Calculated properties

Task: estimate the r²SCAN+U result for Pu2LiK3O9 in #164.
Answer: E_above_hull 77 meV per atom and crystal density 5.78 g/cm³

Task: estimate the r2SCAN result for LaMn2GeN in Cmcm.
Answer: E_above_hull 0.0 meV per atom, atomisation energy per atom 4.70 eV per atom and crystal density 6.69 g/cm³